DFT results

## Mo6O (P-31m)
DFT-PBEsol results
mean atomic volume: 14.1 Å³/atom

## Zn₆SSe₄Te (P3m1)
DFT (LDA) results
remark: doubtful: it includes the strain energy of another functional's geometry
ΔHf: -0.60 eV/atom

## CrK₃O₃ (I4̄3m)
DFT-r2SCAN results
net magnetization: 0.00 μB per atom

## w-boron nitride, +3% uniaxial strain along [0001], other dimensions held
DFT-r2SCAN results
electron band mass: 0.41 m_e